Computed values

formula; space group; case; method; electron affinity [eV]
CuGeO3; P21/c; (010) surface, 6.8 Å film; PBEsol; 6.28